DFT results

| formula | space group | theory | result |
|---|---|---|---|
| monoclinic Rb2CdP2O7 | P21/c, #14 | r²SCAN | electron effective mass along the a axis 0.49 mₑ; me* along b 0.50 mₑ; conduction-band effective mass normal to the (001) plane 0.72 mₑ |
| tetragonal KMnBrCl2 | P4/mmm, #123 | r2SCAN+U+rVV10 | conduction-band effective mass parallel to the ab plane 0.79 mₑ; electron effective mass along c 0.65 mₑ |
| orthorhombic YNi(SO4)(OH)3 | Pnma, #62 | r2SCAN+U | electron effective mass along the a axis 43 mₑ |
| trigonal MnGaIO6 | P-31c, #163 | r²SCAN | conduction-band effective mass parallel to the ab plane 0.42 mₑ; electron effective mass along c 0.51 mₑ |
| NdSmGeI2 | P3m1 | r2SCAN+rVV10 | conduction-band effective mass parallel to the ab plane 0.21 mₑ; electron effective mass along c 1.2 mₑ |
| C11H8N2 | Fdd2 | r2SCAN+rVV10 | electron effective mass along c 3.7 mₑ; me* along b 16 mₑ; electron effective mass along the a axis 27 mₑ |
| tetragonal Cs2InBr5 | I4mm, #107 | r2SCAN+rVV10 | conduction-band effective mass parallel to the ab plane 0.46 mₑ; electron effective mass along c 0.68 mₑ |
| monoclinic LaCuMgSe3 | P21/m, #11 | r²SCAN | electron effective mass at 3° from the a axis 0.35 mₑ; me* along b 0.50 mₑ; electron effective mass at 3° from the normal to the ab plane 1.3 mₑ |
| orthorhombic Ba2CaBi2 | Ibam, #72 | r2SCAN+rVV10 | electron effective mass along c 0.24 mₑ; me* along b 0.38 mₑ; electron effective mass along the a axis 0.77 mₑ |
| monoclinic K3Pr2TmTe6 | C2/m, #12 | r2SCAN+rVV10 | electron effective mass along the a axis 0.43 mₑ; me* along b 0.44 mₑ; conduction-band effective mass normal to the (001) plane 0.74 mₑ |
| monoclinic KVBr2F4 | C2/m, #12 | r2SCAN+rVV10 | electron effective mass at 5° from the a axis 2.8 mₑ; me* along b 9.5 mₑ; electron effective mass at 5° from the normal to the ab plane 22 mₑ |
| Sr2NiF7 | P21/c | r2SCAN+U | electron effective mass at 11° from the normal to the ab plane 32 mₑ |
| monoclinic ordered In0.5Al0.5F2 | C2/m, #12 | r2SCAN+rVV10 | me* along b 0.43 mₑ; effective mass of electrons at an angle of 21° to the crystallographic c axis 0.85 mₑ; electron effective mass me* at 5° to [101] 1.1 mₑ |
| Sr2PbV2O8 | R3m | r²SCAN | conduction-band effective mass parallel to the ab plane 2.2 mₑ; electron effective mass along c 1.7 mₑ |
| trigonal CsHoW2O8 | P-3m1, #164 | r²SCAN | conduction-band effective mass parallel to the ab plane 1.1 mₑ; electron effective mass along c 4.7 mₑ |
| triclinic C4H6ClLiO6 | P-1, #2 | r2SCAN+rVV10 | electron effective mass at 5° from the a axis 2.4 mₑ; electron effective mass at 5° from the normal to the ac plane 14 mₑ |
| KCo2ScF8 | C2/m | r2SCAN+U | me* along b 14 mₑ |
| orthorhombic LiSrBS3 | Pnma, #62 | r²SCAN | me* along b 0.71 mₑ; electron effective mass along c 1.3 mₑ; electron effective mass along the a axis 2.1 mₑ |
| monoclinic UIBr3 | C2/m, #12 | r2SCAN+rVV10 | me* along b 3.1 mₑ; electron effective mass along the a axis 7.3 mₑ |
| triclinic La2MnFeO6 | P-1, #2 | r2SCAN+U | electron effective mass me* at 11° to [011] 1.1 mₑ; electron effective mass me* at 9° to [1−10] 1.3 mₑ; electron effective mass me* at 17° to [11−1] 2.2 mₑ |
| Cu3RhF9 | Cc | r²SCAN | electron effective mass along the a axis 16 mₑ |
| triclinic Na4SiO4 | P-1, #2 | r²SCAN | electron effective mass me* at 17° to [1−10] 0.47 mₑ; electron effective mass me* at 3° to [110] 0.49 mₑ; electron effective mass at 17° from the normal to the ab plane 0.50 mₑ |
| monoclinic Am3TaO6 | P21/c, #14 | r²SCAN | electron effective mass at 9° from the normal to the ab plane 11 mₑ; me* along b 11 mₑ; electron effective mass at 9° from the a axis 19 mₑ |
| triclinic MnMoF6 | P-1, #2 | r2SCAN+U | me* along [1−1−1] 9.1 mₑ |
| SrCr2O7 | P42/nmc | r²SCAN | conduction-band effective mass parallel to the ab plane 11 mₑ; electron effective mass along c 11 mₑ |
| GdV2O4 | C2 | r2SCAN+U | electron effective mass along the a axis 4.7 mₑ; me* along b 7.8 mₑ; conduction-band effective mass normal to the (001) plane 28 mₑ |
| triclinic Sr(OH)I·4H2O | P-1, #2 | r2SCAN+rVV10 | electron effective mass at 19° from the a axis 0.36 mₑ; electron effective mass at 18° from the normal to the ac plane 0.40 mₑ; electron effective mass at 5° from the normal to the ab plane 0.52 mₑ |
| trigonal Tl2Pt3SnS6 | P-3m1, #164 | r²SCAN | conduction-band effective mass parallel to the ab plane 0.35 mₑ; electron effective mass along c 0.63 mₑ |
| Na2Ag2NpTe4 | C2/m | r2SCAN+rVV10 | CB effective mass me* at 8° from the a* direction 3.3 mₑ; me* along b 3.3 mₑ; effective mass of electrons at an angle of 8° to the crystallographic c axis 6.9 mₑ |
| BiCuGe2O6 | C2/c | r²SCAN | effective mass of electrons at an angle of 13° to the crystallographic c axis 0.59 mₑ; me* along b 0.71 mₑ; CB effective mass me* at 13° from the a* direction 1.8 mₑ |
| RbCdTiCl6 | Cc | r2SCAN+U+rVV10 | me* along b 8.8 mₑ; electron effective mass along the a axis 20 mₑ |
| orthorhombic C4H6CuO5 | Pmn21, #31 | r2SCAN+rVV10 | electron effective mass along the a axis 3.1 mₑ; electron effective mass along c 17 mₑ |